[PBEsol] CoFe (space group Pm-3m), in shear on (110) along [1-11], other stresses relaxed: bond length d of the most stretched Co–Co pair at a shear strain of 0% = 2.802 Å, bond length d of the most stretched Co–Co pair at a shear strain of 1.4% = 2.822 Å, bond length d of the most stretched Co–Co pair at a shear strain of 3.5% = 2.854 Å, bond length d of the most stretched Co–Co pair at a shear strain of 7% = 2.912 Å, bond length d of the most stretched Co–Co pair at a shear strain of 10.5% = 2.975 Å, bond length d of the most stretched Co–Co pair at a shear strain of 14% = 3.043 Å